Computed values

indium(III) arsenide, C_In defect, defect charge of +1 | GGA-PBEsol (remark: from a small supercell, whose images affect the defect strongly; the host's gap nearly or wholly closes in this functional) | harmonic carbon–arsenic stretch constant for the 4 closest arsenic atoms 3.7 eV/Å²